Computed values

We ran LAK on r2SCAN geometries on heavily doped InP (F-43m) with 3.12% substitution of In by Ca ([Ca] = 6.1×10²⁰ cm⁻³) (periodic array of neutral dopants, at the undoped r2SCAN+rVV10 lattice, no spin-orbit coupling) (remark: the same calculation in HSE06 missed its lab check) and found that its calculated change in the band gap (undoped host with as many holes in jellium) is 0.009 eV, its rise of the absorption edge (undoped host with as many holes in jellium) is 0.324 eV, its optical effective mass (undoped host with as many holes in jellium) is 0.554 m_e and its unscreened plasma energy (undoped host with as many holes in jellium) is 1.24 eV.

When the elementary step CH₂CH(CH₂)O* + O* → CH₂CH(CH)O* + OH* on Ir(100) is calculated with r2SCAN+rVV10//rev-vdW-DF2 (remark: not checked against measurements), the reaction energy (each species adsorbed separately) is -0.18 eV.

When the aqueous cleavage of the Si-Ge bond of Si(GeH3)(OH)2-GeH3 (a cluster model of SiGe) by HF2⁻ (4 further explicit waters, etchant at 1 mol/L, associative path) is calculated with B3LYP-D4/C-PCM (remark: this method missed its lab check; ωB97M-V's barriers for Ge and SiGe are far above those from measured etch rates), the Gibbs energy rise at 25 °C (between the two points that set ωB97M-V's barrier) is 51.8 kJ/mol.

When interstitial C at the Σ11 (113)[1-10] symmetric tilt grain boundary in fluorite CoSi2 (most stable interstitial site, one solute atom per 0.94 nm²) is calculated with r2SCAN (remark: not checked against measurements; it's nearly two separate defects in one place), the segregation energy from its most stable form, which pushes one Co off its site into an interstice, in bulk CoSi2 (negative if bound) is -0.83 eV.

When the etch step (*Si)(*SiH)2Si• + NF3(g) → (*Si)(*SiH)2SiF + NF2(g) (the dangling bond taking F from NF3) on (110) surface of silicon with every outermost atom terminated by a single hydrogen atom (1.25 nm² cell) is calculated with r2SCAN+rVV10, the Si-F distance at the transition state (a bond that the reaction forms) is 2.62 Å, the F-N distance at the transition state (a bond that the reaction breaks) is 1.53 Å and the lower bound on the transition state's imaginary frequency is 410 cm-1.

We ran r2SCAN+rVV10 on the band of the skeletal bend at Co bonded to six C and three Ru (mixed with the skeletal bend at Ru bonded to C, O and 9 Ru; one mode per cell) at the reacting site after the step CoCp(CO)2 → Co(C5H5)(CO)* + CO* on Ru(0001) with no preadsorbed species (1.0 nm² cell) (remark: such values missed their lab check in r2SCAN+rVV10; the product may have lower forms) and found that its harmonic wavenumber is 464 cm-1 and its harmonic wavenumber with D in place of H is 463 cm-1.

We ran r2SCAN+rVV10 on the reaction Si-O + CH3OH → Si-OCH3 + H-O of one molecule with one Si-O bond in amorphous HfSiO4 (at one 1.63 Å bond picked as typical, with the attacked Si bonded to 4 O, and the leaving O to 1 Si and 1 Hf at an angle of 137° to the bond) (remark: a learned potential made the glass; other bonds change too) and found that its zero-point correction to the energy of the molecule beside the bond before it reacts (relative to the free gas and the empty glass) is 0.12 eV.

We ran r2SCAN+rVV10//rev-vdW-DF2 on CHCHC(ads) on Mo₅Si₃(110) with Si termination (remark: the same calculation in rev-vdW-DF2 missed its lab check) and found that its formation energy (against CH4(g) and H2(g)) is 4.02 eV.